We ran r2SCAN on Sc$_{4}$PS$_{4}$ [I4/m, no. 87] and found that its atomic volume is 19.9 Å³ per atom.
We ran r2SCAN+rVV10+SOC on CuGa$_{2}$AsTe$_{2}$(100) surface [I-4m2, no. 119] (slab thickness = 6.2 Å) (remark: doubtful: it includes the strain energy of another functional's geometry) and found that its surface energy γ is 0.65 J/m2.
When Cu$_{5}$GaAl$_{2}$ intermetallic [I4/mmm, no. 139] is calculated with PET-OMAD-S (machine-learned potential), the E$_{form}$ is -0.16 eV per atom.
When a Br atom occupying an O lattice site ($\mathrm{Br_{O}}$) (3-fold site) in orthorhombic SrCuO$_{2}$ (substitution level 1/16) is calculated with MS1, the density of states N(E) averaged over approximately E$_{F}$ ± 0.4 eV is 0.190 states/eV per atom.